Calculated properties

| Formula | System | Method | Remark | log10 of the elementary-step rate per free surface site in s⁻¹ from the gas at p = 1 Torr and T = 250 °C | log10 of the elementary-step rate per free surface site in s⁻¹ from the gas at p = 1 Torr and T = 600 °C | log10 of the rate constant in s⁻¹ for reaction from the adsorbed state at 25 °C | log10 of the rate constant in s⁻¹ for reaction from the adsorbed state at 250 °C | log10 of the rate constant in s⁻¹ for reaction from the adsorbed state at 600 °C |
|---|---|---|---|---|---|---|---|---|
| (101)-oriented α-cristobalite SiO$_{2}$ with 4.9 single surface silanol groups per square nanometer | etch step (*O)3SiF + HF(g) → (*O)2SiF2 + *OH (HF breaking the Si-O back bond; biaxially strained by +2%), 1.70 nm² cell | transition-state theory on rev-vdW-DF2//r²SCAN+rVV10 | r2SCAN+rVV10 missed its lab check on barriers; a higher saddle may lie on the way | -5.0 | -2.0 | -11.0 | -0.9 | 4.5 |